Formula & Space group & System & Functional & Result \\
\hline
HfPdAs (10-10) & P-62m & 11.5 Å film & DFT (r2SCAN) & surface formation energy 1.55 J m⁻² \\
Na2CdGeO4 & I-4 & (100) surface, 12.8 Å film & mBEEF & ionization potential (IP) 6.33 eV \\
Ca2AgAl7 & P4mm & - & DFT (r2SCAN) & density of states within about 0.4 eV of the Fermi energy 0.231 states/eV per atom \\
TiAu2Zn2 & Cmcm & - & DFT (PBEsol) & lowest optical-branch frequency at the BZ center (negative for an imaginary mode) 43.90 cm⁻¹ \\
double perovskite Ba2InTaO6 & - & scandium incorporated on the barium sublattice, 1 in 8 & WC & total spin moment per cell 0.999 μB; maximum local spin moment 0.420 μB \\
Ca2Pt4AuSn3 & C222 & - & DFT (r2SCAN) & lattice parameter a 5.863 Å; b lattice parameter 5.868 Å; unit-cell edge length c 12.34 Å \\
V2Al3 (001) & P4132 & 8.3 Å film & hybrid DFT (HSE06) & WF 4.26 eV \\
La4AlSn3 & Pmm2 & cadmium incorporated on the aluminum sublattice, 1 in 4 & r2SCAN+SOC & density of states within about 0.4 eV of the Fermi energy 0.813 states/eV per atom \\